Simulation summary

1. HfSb2Zr2 [P4/mbm]: DFT (r2SCAN) electrons per atom (filled shells, Hf 5d) 3.1, band centre from the Fermi level (filled shells, Hf 5d) -2.01 eV, electrons per atom (filled shells, Zr 4d) 3.3, band centre from the Fermi level (filled shells, Zr 4d) -2.41 eV, electrons per atom (filled shells, Sb 5s) 1.4, band centre from the Fermi level (filled shells, Sb 5s) -10.70 eV